BaNiO₃ in P6₃mc, Ga_Ni defect, 1 out of 6 by PBEsol -> lattice constant a 5.591 Å, lattice constant c 4.829 Å, mean distance from the doped site to its 6 nearest neighbours 1.993 Å, change in volume per atom 0.936 %
Ba₂GaBi₅ in I4mm, In_Ga defect, 1 out of 4 by optB88-vdW (remark: doubtful) -> density of states within about 0.4 eV of the Fermi level 0.494 states/eV per atom
In₂GeS in I4̄2d, (110)-oriented surface, slab thickness = 8.5 Å by r²SCAN -> electron affinity 3.86 eV
CaLa2ZrO6 in P21/c, (010) surface, 6.0 Å film by r2SCAN+D3(BJ)-ATM -> theoretical band gap 3.58 eV
SrLiBiTe₃ in P2₁/m by WC -> electron effective mass 0.19 electron masses
Pb3Zn2S5 in Cm by PBEsol -> lattice constant a 6.867 Å, lattice constant b 3.965 Å, lattice constant c 17.59 Å
ZrPbO₄ in I4₁md, (100)-oriented surface, slab thickness = 10.4 Å by HSE06 -> theoretical band gap 1.92 eV
HfTiNi₂Si₂ in R3m, (112̄0)-oriented surface, slab thickness = 4.0 Å by HSE06 -> electron affinity 3.41 eV
K₃Rb₂AuO₂Te in P4̄m2 by r²SCAN -> elastic Debye temperature 180.0 K
MgPtPdGe in F-43m, Si substituting for Ge, 1 in 8 by rSCAN -> density of states within about 0.4 eV of the Fermi level 0.409 states/eV per atom
BeHfSi in P6₃/mmc, (112̄0)-oriented surface, slab thickness = 5.5 Å by LAK -> work function 4.36 eV
WMnFeAl in F4̄3m, (110)-oriented surface, slab thickness = 8.2 Å by PBEsol+DMFT -> largest lasting moment of a d shell in the paramagnet 2.088 μB, largest instantaneous moment of a d shell 2.709 μB